chromium disulfide in R3m, neutral oxygen interstitial (Oᵢ), 48-atom cell, S-rich | TM (remark: doubtful: it includes the strain energy of another functional's geometry) | formation enthalpy: -0.63 eV
tin molybdenum telluride (SnMoTe₄) in P-6m2, neutral tin-on-tellurium antisite defect (Sn_Te) (next to 3 Sn), 24-atom cell, from the pure elements | MS-PBEl (remark: doubtful: it includes the strain energy of another functional's geometry) | formation enthalpy: -0.26 eV
CdMgSTe in Pmm2, neutral sulfur-on-tellurium antisite defect (S_Te), 32-atom cell, from the pure elements | LDA | formation enthalpy: -0.94 eV
calcium bismuth antimonide (Ca₄Bi₂Sb) in I-42d, neutral antimony-on-bismuth antisite defect (Sb_Bi), 28-atom cell, from the pure elements | PET-MAD-S 1.6 (machine-learned potential) | formation enthalpy: -0.32 eV
Cd4HgZnS6 in P3m1, neutral Li interstitial, 36-atom cell, from the pure elements | r²SCAN+D3(BJ)-ATM | formation enthalpy: -0.48 eV
scandium indium nitride (ScInN₂) in C2/c, neutral interstitial nitrogen (Nᵢ), 32-atom cell, from the pure elements | MACE-MPA-0 (machine-learned potential) | formation enthalpy: 2.85 eV
intermetallic Nb₅W₂ in I4/mmm, neutral vacant tungsten site (Va_W), 35-atom cell, W-rich | PET-OMAD-S (machine-learned potential) | formation enthalpy: 3.37 eV
Ga₈As₅Sb₃ in Pmm2, neutral vacant gallium site (Va_Ga) (site 3 of 6), 32-atom cell, from the pure elements | HSE06 (remark: doubtful: it includes the strain energy of another functional's geometry) | formation enthalpy: 3.71 eV
beryllium yttrium chromium sulfide (BeY₃CrS₇) in P6₃, neutral interstitial sulfur (Sᵢ), 24-atom cell, from the pure elements | PBEsol (remark: not the ground state) | formation enthalpy: 1.46 eV
Hg₂Be₂STe₃ in Pmm2, neutral sulfur-on-tellurium antisite defect (S_Te) (next to 2 Be), 32-atom cell, from the pure elements | r2SCAN | formation enthalpy: -0.57 eV
bismuth tantalate in Pnc2, neutral bismuth-on-tantalum antisite defect (Bi_Ta), 24-atom cell, from the pure elements | LDA (remark: doubtful: it includes the strain energy of another functional's geometry) | formation enthalpy: 7.11 eV
calcium lanthanum silicide (CaLa₂Si₂) in P4/mbm, neutral vacant silicon site (Va_Si), 30-atom cell, from the pure elements | r2SCAN | formation enthalpy: 2.49 eV